HSE06+D3 gives SnSe2 [P21/c] an average distance from the Se site to its 2 nearest neighbors of 2.540 Å.
HSE06+D3 gives C$_{20}$H$_8$Se$_2$ [P2$_1$/c] an average distance from the Se site to its 2 nearest neighbors of 1.902 Å.
HSE06+D3 gives C$_2$N$_2$O$_6$Se$_2$ [C2/c] an average distance from the Se site to its 2 nearest neighbors of 1.586 Å.
rev-vdW-DF2 gives N$_2$Se$_3$O$_2$ [C2/c] an average distance from the Se site to its 2 nearest neighbors of 1.749 Å.
r²SCAN+D3(BJ) gives C$_7$H$_7$NO$_2$Se$_4$ [P2$_1$/c] an average distance from the Se site to its 2 nearest neighbors of 1.892 Å.